Simulation summary

HSE06 gives Si on W's site in free-standing monolayer 2H-WS2 (remark: the spin is unsure; such sites, shapes and spins missed their lab check) a total spin magnetization for charge state 0 of 2 μB. transition-state theory on optB88-vdW//r²SCAN+rVV10 gives the reaction Si-H* + SiMe3(NMe2) → Si-NMe2* + SiHMe3 (SiMe3(NMe2) = (dimethylamino)trimethylsilane) on H/Si₀.₅Ge₀.₅(100)-(2×1) (two H per dimer, one on each atom) (10 Pa gas pressure, 1.22 nm² cell) (remark: r2SCAN+rVV10 missed its lab check on sticking probabilities; one random arrangement of the alloy; with estimated vibrations) a lg(r_net / s⁻¹) per site, competing pathways excluded, T = 150 °C of -11.9, a lg(r_net / s⁻¹) per site, competing pathways excluded, T = 250 °C of -10.0, a lg(r_net / s⁻¹) per site, competing pathways excluded, T = 350 °C of -8.7 and a lg(r_net / s⁻¹) per site, competing pathways excluded, T = 450 °C of -7.7. LAK on r²SCAN geometries predicts that an O atom (bonded to 3 Ga; 2.84 Å from the defect) at an O vacancy holding one H (charge +1; as H on metal; the missing O was bonded to 1 In, 1 Ga and 2 Zn; nearest metals Ga at 1.7 Å, Zn at 2.1 Å, Zn at 2.3 Å, In at 2.8 Å and Ga at 3.5 Å) in amorphous In-Ga-Zn oxide (In:Ga:Zn = 1:3:2) (remark: such values missed their lab check; a learned potential made the glass) has a ¹⁷O quadrupole coupling constant (C_Q) of 5.75 MHz. optB88-vdW//r²SCAN+rVV10 predicts that bis(cyclopentadienyl)ruthenium adsorbed on a full inhibitor layer of butylphosphonic acid (bound by BuPO3H2 + OH* → PC4H10O3* + H2O; 3.4 per nm²), less one molecule per cell, on a-SiO₂ with a surface OH coverage of 4.1 per nm² (1.45 nm² of surface per supercell) (remark: not checked against measurements; one patch of a glass that a learned potential made; the slab has a lower form) has an adsorption energy of the intact molecule, negative when bound of -1.27 eV.